{"formula": "the Σ25 (534)[11-2] symmetric tilt grain boundary in CsCl-type RuAl", "xc": "r²SCAN", "remark": "not checked against measurements", "interfacial energy of the grain boundary [J/m²]": 1.385, "Vxs/A [Å]": 0.26}
{"formula": "asymmetric 44.4° grain boundary (1 -11 5)/(-1 -1 1) (Σ21) in fcc Cu", "xc": "r²SCAN", "remark": "not checked against measurements", "interfacial energy of the grain boundary [J/m²]": 0.92}
{"formula": "Σ3 (110) twist grain boundary in diamond-cubic Ge", "xc": "r²SCAN", "remark": "not checked against measurements", "specific grain boundary energy [J/m²]": 0.646, "boundary excess volume Vxs per unit area [Å]": 0.15}
{"formula": "asymmetrical 22° grain boundary (10 9̄ 1̄ 7)/(5 1̄1 6 7) of hcp Ru", "xc": "RPBE", "remark": "not checked against measurements", "interfacial energy of the grain boundary [J/m²]": 1.85}
{"formula": "Σ99(557) symmetric tilt grain boundary with rotation axis [11̄0] in fcc iridium", "xc": "RPBE", "remark": "the same calculation in r2SCAN missed its lab check; a lower structure may exist", "specific grain boundary energy [J/m²]": 1.366}
{"formula": "boundary between matrix and twin for (413) twinning in C11b-phase MoSi₂", "xc": "PBEsol", "remark": "not checked against measurements", "specific grain boundary energy [J/m²]": 2.190}
{"formula": "Σ85 (11 7 0)[001] symmetric tilt grain boundary in bcc W", "xc": "r²SCAN", "remark": "this method missed its lab check", "specific grain boundary energy [J/m²]": 2.711, "boundary excess volume Vxs per unit area [Å]": 0.27}
{"formula": "the (114)[1-10] symmetric tilt grain boundary in C11b WSi2", "xc": "r²SCAN", "remark": "not checked against measurements", "interfacial energy of the grain boundary [J/m²]": 2.038, "Vxs/A [Å]": 0.17}
{"formula": "the Σ13 (431)[-111] symmetric tilt grain boundary in bcc V", "xc": "r²SCAN", "remark": "this method missed its lab check", "interfacial energy of the grain boundary [J/m²]": 1.05, "Vxs/A [Å]": -0.02}
{"formula": "hcp Re (224̄3)[11̄00] symmetric tilt boundary", "xc": "r²SCAN", "remark": "this method missed its lab check", "interfacial energy of the grain boundary [J/m²]": 1.579, "Vxs/A [Å]": 0.16}
{"formula": "[11̄0] asymmetric tilt boundary Σ3(110)/(114) in BCC Mo", "xc": "r²SCAN", "remark": "this method missed its lab check", "interfacial energy of the grain boundary [J/m²]": 1.728, "Vxs/A [Å]": 0.22}
{"formula": "the Σ17 (223)[1-10] symmetric tilt grain boundary in bcc Ta", "xc": "PBEsol", "remark": "the same calculation in r2SCAN missed its lab check; may depend on the cell's size", "specific grain boundary energy [J/m²]": 1.200}
{"formula": "Σ7 (321)[-111] symmetric tilt grain boundary in CsCl-type NiAl", "xc": "r²SCAN", "remark": "not checked against measurements", "specific grain boundary energy [J/m²]": 1.102, "boundary excess volume Vxs per unit area [Å]": 0.23}
{"formula": "Σ9 (110) twist grain boundary in fcc Rh", "xc": "RPBE", "remark": "the same calculation in r2SCAN missed its lab check", "specific grain boundary energy [J/m²]": 1.511}
{"formula": "Σ57 (871)[-111] symmetric tilt grain boundary in fcc Al", "xc": "r²SCAN", "remark": "this method missed its lab check; may depend on the cell's size", "interfacial energy of the grain boundary [J/m²]": 0.471, "Vxs/A [Å]": 0.26}
{"formula": "hcp-Ti symmetric tilt GB, GB plane (202̄1), tilt axis [12̄10]", "xc": "RPBE", "remark": "the same calculation in r2SCAN missed its lab check", "specific grain boundary energy [J/m²]": 0.445}
{"formula": "Σ3 (111)[1-10] symmetric tilt grain boundary in bcc Nb", "xc": "PBEsol", "remark": "the same calculation in r2SCAN missed its lab check; a lower structure of the clean boundary exists", "specific grain boundary energy [J/m²]": 1.437}
{"formula": "the asymmetric 50.1° grain boundary (2 -3 0)/(-2 8 -7) (Σ39) in fluorite NiSi2", "xc": "PBEsol", "remark": "not checked against measurements; a lower structure may exist; may depend on the cell's size", "interfacial energy of the grain boundary [J/m²]": 1.07}
{"formula": "the (112) twin boundary in C54 TiSi2", "case": "with a the shortest axis and c the longest", "xc": "RPBE", "remark": "not checked against measurements", "specific grain boundary energy [J/m²]": 1.039}
{"formula": "Σ17 [001] symmetric tilt grain boundary on the (410) plane of rocksalt ZrN", "xc": "PBEsol", "remark": "not checked against measurements", "specific grain boundary energy [J/m²]": 2.407}
{"formula": "Σ99(557) symmetric tilt grain boundary with rotation axis [11̄0] in fcc gold", "xc": "RPBE", "remark": "the same calculation in r2SCAN missed its lab check; a lower structure may exist; may depend on the cell's size", "specific grain boundary energy [J/m²]": 0.231}
{"formula": "the asymmetric 73° grain boundary (-1 0 4)/(2 0 1) in D022 Al3Ti", "xc": "PBEsol", "remark": "not checked against measurements", "interfacial energy of the grain boundary [J/m²]": 1.13}
{"formula": "Σ5 (201) twin boundary in B20 CoSi", "xc": "RPBE", "remark": "not checked against measurements", "specific grain boundary energy [J/m²]": 1.255}
{"formula": "the Σ59 (7-13)[11-2] symmetric tilt grain boundary in diamond-cubic Si", "xc": "PBEsol", "remark": "not checked against measurements", "specific grain boundary energy [J/m²]": 0.654}